antiferroelectric lead zirconium oxide, Mo replacing Pb, 4h Wyckoff site, 8 O neighbours, mean distance 2.73 Å; hybrid DFT (HSE06) (remark: this charge state isn't settled); distance from the Mo atom to its nearest neighbour, O (charge +4): 1.70 Å; displacement of the Mo atom from the lattice site (charge +4): 0.81 Å; distance from the Mo atom to its nearest neighbour, O (charge +3): 1.70 Å; displacement of the Mo atom from the lattice site (charge +3): 0.77 Å; distance from the Mo atom to its nearest neighbour, O (charge +2): 1.96 Å; displacement of the Mo atom from the lattice site (charge +2): 0.62 Å